r2SCAN run on Sr₃Pt₃Cu (C2/m) finished: average Bader volume of Sr = 19.4 Å3, average Bader volume of Pt = 32.5 Å3, average Bader volume of Cu = 18.1 Å3
r2SCAN run on DyRu2SiC (Cmcm) finished: electron occupation of the 5d subshell per dysprosium atom = 2.1, electron occupation of the 4d subshell per ruthenium atom = 7.3, Ru 4d-band center vs. E_F (occupied states) = -3.05 eV, electron occupation of the 3p subshell per silicon atom = 2.8, Si 3p-band center vs. E_F (occupied states) = -3.74 eV, electron occupation of the 2p subshell per carbon atom = 3.0
r²SCAN+rVV10 run on Sn2Sb2Te4S (P-3m1) finished: m* of holes parallel to the (001) plane = 0.085 m₀, hole mass parallel to the c-axis = 0.19 m₀
r2SCAN run on Ca₂Ru₃O₈ (C2/m) finished: electron occupation of the 4d subshell per ruthenium atom = 5.9, centroid of the occupied Ru 4d PDOS (E_VBM = 0) = -3.66 eV, electron occupation of the 2p subshell per oxygen atom = 5.0, centroid of the occupied O 2p PDOS (E_VBM = 0) = -4.38 eV
r²SCAN+rVV10 shifted to the HSE06 gap run on C₁₈H₁₄ClN₃ (P1̄) finished: long-wavelength refractive index = 1.86, ε_∞ = 3.47, 589 nm refractive index = 1.96, double refraction at long wavelengths = 0.460, refractive-index anisotropy at 589 nm = 0.611, Abbe number = 9.6
r²SCAN+U run on NaTl₂TiF₆ (I4/mmm) finished: Ti magnetic moment = 0.71 μB
r2SCAN run on copper(II) selenite (P1̄) finished: E_f = -0.8 eV atom⁻¹; vs experiment: CuSeO3 (phase not stated): formation enthalpy -386.9 kJ/mol (single crystal, 298.15 K, solution calorimetry)
r2SCAN run on Nb₄ZnC₂S (P6̄m2) finished: E_f = -0.7 eV atom⁻¹
r2SCAN run on La₅Sn₃Cl (P6₃/mcm) finished: d ln M/d ln V = 0.24, bulk modulus (K) = 53.9 GPa
r2SCAN run on PtSnSi (R3̄m) finished: DOS at the Fermi level = 0.35 per eV per atom
r2SCAN run on Ta₆MnGa (Pm3̄) (remark: metallic, and in good metals electrons carry most of the heat) finished: B/G = 1.75, longitudinal wave velocity = 4.69 km s⁻¹, v_t = 2.67 km s⁻¹, mean sound velocity v_m = 2.97 km s⁻¹, θ_Debye = 344 K, κ_min = 0.84 W m-1 K-1
r2SCAN run on BaAcMnN₄ (P2₁/m) finished: average net Bader charge per Ba atom = 1.51 e, average net Bader charge per Mn atom = 1.56 e, average net Bader charge per Ac atom = 2.11 e, average net Bader charge per N atom = -1.30 e